- 5-layer stack of WSe2 in AbA CaC AbA BcB CaC stacking, anion positions in capital letters, lowest atomic plane first: r²SCAN+rVV10 (remark: not checked against measurements) mean electrostatic potential at layer 5's atoms minus layer 4's (from the bottom) -54.9 mV, electron transfer upward from layer 4 to layer 5 1.50 ×10¹² cm⁻²
- Al,Sc-codoped polar orthorhombic (Pca2_1) Hf₀.₅Zr₀.₅O₂ with Al on 3.12% and Sc on 3.12% of the cation sites and compensating vacancies on 1.56% of the O sites, fully relaxed, single Hf₁₅Zr₁₅AlScO₆₃ SQS: DFT (LDA) (remark: not checked against measurements) mean optical permittivity 5.23
- amorphous GaF3, reaction GaCl2* + F* + HCl(g) → GaCl3* + HF(g) at a top Ga atom (originally bonded to 5 F), 1.39 nm² cell: ωB97M-V//r²SCAN+rVV10 (remark: not checked against measurements; a state may be metastable; one site of one small amorphous model) reaction energy of the ligand's uptake 0.05 eV
- electron-impact cracking of NbCl₅(OH₂) gas to NbCl₅⁺ + H₂O + 2e⁻: B2GP-PLYP-D3(BJ)//ωB97X-D3(BJ) (remark: not checked against measurements) thermochemical threshold energy at 0 K 10.78 eV